We ran PBE0-D3(BJ) on gaseous [ZnMe(OEt)]2 and found that its dipole moment is 0.34 D, its energy of the highest occupied molecular orbital is -7.12 eV, its computed frontier orbital energy gap is 6.70 eV, its zero-point vibrational energy is 556.6 kJ/mol, its standard entropy S° at 298 K is 575 J/(mol K) and its harmonic vibrational frequency of the most intense IR band is 1142 cm^-1.
When an O atom (bonded to 2 In, 1 Ga and 1 Zn; 3.77 Å from the defect) at an O vacancy (charge +2; the missing O was bonded to 3 In; nearest metals In at 2.2 Å, In at 2.3 Å, In at 2.4 Å, Zn at 2.8 Å and Ga at 3.4 Å) in amorphous InGaZnO4 (cooled at 3 K/ps) is calculated with r2SCAN meta-GGA (remark: not checked against measurements; a learned potential made the glass; includes a lasting rearrangement of the glass; without the cell's charged background, about 0.2 eV higher per unit of positive charge; with the core hole its sign may differ), the initial-state chemical shift of the O 1s binding energy from its mean in the defect-free film is 0.66 eV and the defect-induced initial-state shift in the O 1s binding energy of the same atom is 0.48 eV.
We ran ωB97M-V//ωB97X-D3(BJ) on the gas-phase dissociation guan⁺ (rearranged) → (CH3)2CHNCNCH(CH3)2⁺ + NMe2 (parent molecule: the neutral radical of the N,N'-diisopropyl-2-dimethylamidoguanidinato ligand) (remark: not checked against measurements) and found that its E_diss at 0 K is 3.67 eV.
We ran r2SCAN meta-GGA on a free-standing 0.56 nm thick (001) film of NiSi (Pnma) (8 atomic layers, both faces Si-terminated and cut 0.59 Å above the next Ni layer, 300 K, current along [010]) (remark: not checked against measurements; a slightly lower magnetic state may exist) and found that its G_ball/W (ΔE_F = -0.2 eV) is 4.75 G₀/nm, its G_ball/W (ΔE_F = -0.1 eV) is 6.29 G₀/nm, its G_ball/W (ΔE_F = +0.1 eV) is 6.46 G₀/nm and its G_ball/W (ΔE_F = +0.2 eV) is 6.00 G₀/nm.